Calculated properties

[PBEsol on HSE06 geometries] diamond cubic Si [No. 227], Rh_i, charge 0, spin 1/2, about C2v symmetry, nucleus: Si with 4 Si at 2.32 to 2.40 Å and 1 Rh at 2.41 Å, 2.41 Å from the atom with the most spin, mean of 2 alike (remark: not a gapped ground state in this method; sensitive to the k-mesh; the isotropic part lacks core polarization): isotropic part of the ²⁹Si hyperfine tensor = -6.83 MHz, ²⁹Si anisotropic HFCC A_aniso (A∥ = A_iso + 2A_aniso) = -5.64 MHz